Calculated properties

VAl5 (P6322), (10-10) surface by r²SCAN → surface energy σ 1.47 J m-2
CuHg12Cd11O24 (C2/m), (010) surface by r²SCAN → surface energy σ 0.72 J m-2
chalcopyrite MgSb2Sn, (102)-oriented surface by r²SCAN → surface energy σ 0.53 J m-2
AlMgY (P-62m), (30-31)-oriented surface by r²SCAN → surface energy σ 1.30 J m-2
B4Ta2V (Immm), (015)-oriented surface by PBEsol → surface energy σ 3.14 J m-2
yellow-phase cesium tin triiodide (Pnma), (101)-oriented surface by r²SCAN+rVV10 → surface energy σ 0.21 J m-2
Ba3PbSn12O16 (P-6), (21-30) surface by r²SCAN → surface energy σ 0.45 J m-2
SrMg2N2 (P-3m1), (20-21) surface by r²SCAN → surface energy σ 1.05 J m-2
B4CaFe4 (P4_2/n), (210)-oriented surface by r²SCAN → surface energy σ 2.12 J m-2
CaCu3Mn3RuO12 (R-3), (02-21) surface by r²SCAN → surface energy σ 1.26 J m-2
SrZn (Pnma), (301)-oriented surface by r²SCAN → surface energy σ 0.57 J m-2
Al3Ir2 (Immm), (001)-oriented surface by r²SCAN → surface energy σ 1.80 J m-2
AlRh2Si2 (P-3m1), (01-11)-oriented surface by r²SCAN → surface energy σ 1.26 J m-2
LuCrB4 (Cmmm), (010) surface, no spin by r²SCAN+rVV10 → surface energy σ 3.23 J m-2
Pb15ZnTe16 (Im-3m), (310) surface by r²SCAN → surface energy σ 0.23 J m-2
MgCu4In (F-43m), (211) surface by r²SCAN → surface energy σ 1.41 J m-2
Au8Cu4Sr (I4/mmm), (111)-oriented surface by r²SCAN → surface energy σ 1.08 J m-2
K2(N3)Br (P4/mbm), (102) surface by r²SCAN → surface energy σ 0.23 J m-2
AlHfZn (Imma), (101)-oriented surface by PBEsol → surface energy σ 1.95 J m-2
Cu2Ge2Th (I4/mmm), (104)-oriented surface by r²SCAN → surface energy σ 1.11 J m-2
GeN2Ti3 (P6_3/mmc), (10-12)-oriented surface by PBEsol → surface energy σ 1.91 J m-2
K2Mo2O7 (P-1), (1-10) surface by r²SCAN → surface energy σ 0.29 J m-2
F6FePd (R-3), (01-12)-oriented surface by r²SCAN+U → surface energy σ 0.51 J m-2
CrFe3O8Zn2 (R-3m), (10-11)-oriented surface by r²SCAN+U → surface energy σ 1.60 J m-2